Computed values

compound & method & shortest Al-Zr distance (adsorbate Al, surface Zr) [Å] & d$_{min}$(Al_ads-Al_surf) [Å] & shortest O-Al distance (adsorbate O, surface Al) [Å] & intra-adsorbate C–H bond length [Å] & intra-adsorbate Al–O bond length [Å] & intra-adsorbate C–O bond length [Å] \\
\hline
Al(CH$_3$O)Cl/D0_23-ZrAl$_3$(110) (Al-terminated) & rev-vdW-DF2 & 2.75 & 2.82 & 1.90 & 1.10 & 1.84 & 1.44 \\